{"compound": "one cesium atom on an unsupported 1H-WSe2 monolayer with two neighbouring columns of selenium removed", "method": "r²SCAN+rVV10", "remark": "not checked against measurements", "permeation barrier across the sheet, referenced to the landing site [eV]": 3.40}